Simulation summary

Calculations on the francium cobalt oxide FrCo3O6 (C2/m, #12) with r2SCAN+U yield an average Bader charge of Fr of 0.93 e, an average Bader charge of Co of 1.62 e and an average Bader charge of O of -0.96 e.
Calculations on the lithium uranium selenide Li2USe3 (C2/m, #12) with r2SCAN yield an average Bader charge of Li of 0.91 e, an average Bader charge of U of 1.96 e and an average Bader charge of Se of -1.26 e.
Calculations on intermetallic Ag4InAl2 (P3m1, #156) with r2SCAN yield an average Bader charge of Ag of -0.46 e, an average Bader charge of In of 0.15 e and an average Bader charge of Al of 0.85 e.
With r2SCAN, we obtain for the nickel rhodium boride NiRh3B2 (Ibam, #72) an average Bader charge of Ni of 0.19 e, an average Bader charge of Rh of -0.10 e and an average Bader charge of B of 0.06 e.
Calculations on CaHfS3O12 (R3c, #161) with r2SCAN yield an average Bader charge of Ca of 1.71 e, an average Bader charge of Hf of 2.86 e, an average Bader charge of S of 4.15 e and an average Bader charge of O of -1.42 e.
Calculations on ordered Cs0.25Na0.5Li0.25Cl (Cmcm, #63) with r2SCAN+rVV10 yield an average Bader charge of Cs of 0.85 e, an average Bader charge of Na of 0.89 e, an average Bader charge of Li of 0.89 e and an average Bader charge of Cl of -0.88 e.
Calculations on the bismuth chromium oxide BiCrO4 (P2/c, #13) with r2SCAN+U+rVV10 yield an average Bader charge of Bi of 2.12 e, an average Bader charge of Cr of 2.10 e and an average Bader charge of O of -1.05 e.
Calculations on TcCs2OBr5 (I4mm, #107) with r2SCAN+rVV10 yield an average Bader charge of Cs of 0.85 e, an average Bader charge of Tc of 1.70 e, an average Bader charge of O of -0.67 e and an average Bader charge of Br of -0.55 e.
With r2SCAN, we obtain for TiV3Ga2 (C2/m) an average Bader charge of Ti of 0.98 e, an average Bader charge of V of 0.32 e and an average Bader charge of Ga of -0.97 e.
With r2SCAN+rVV10, we obtain for SrGa2I6 (R3) an average Bader charge of Sr of 1.55 e, an average Bader charge of Ga of 0.74 e and an average Bader charge of I of -0.51 e.
Calculations on Sr2Pd4CuSi3 (P-4m2) with r2SCAN yield an average Bader charge of Sr of 1.40 e, an average Bader charge of Pd of -0.86 e, an average Bader charge of Cu of 0.02 e and an average Bader charge of Si of 0.21 e.
With r2SCAN, we obtain for AlCaTeO6 (P-31c, #163) an average Bader charge of Ca of 1.67 e, an average Bader charge of Al of 2.59 e, an average Bader charge of Te of 3.44 e and an average Bader charge of O of -1.28 e.
Calculations on intermetallic RhPt2Al3 (P4/mmm, #123) with r2SCAN yield an average Bader charge of Rh of -2.17 e, an average Bader charge of Pt of -2.10 e and an average Bader charge of Al of 2.13 e.
Calculations on C2H5KN3O4PS (P-1, #2) with r2SCAN+rVV10 yield an average Bader charge of K of 0.89 e, an average Bader charge of C of 2.00 e, an average Bader charge of P of 3.32 e, an average Bader charge of O of -1.33 e, an average Bader charge of N of -1.54 e and an average Bader charge of H of 0.57 e.
Calculations on SrIrIn3Ga (Pmma) with r2SCAN yield an average Bader charge of Sr of 1.34 e, an average Bader charge of Ir of -1.47 e, an average Bader charge of In of -0.05 e and an average Bader charge of Ga of 0.28 e.
Calculations on C2H15MgNO11S (P-1, #2) with r2SCAN+rVV10 yield an average Bader charge of N of -1.13 e, an average Bader charge of H of 0.54 e, an average Bader charge of Mg of 1.78 e, an average Bader charge of C of 1.03 e, an average Bader charge of O of -1.35 e and an average Bader charge of S of 4.07 e.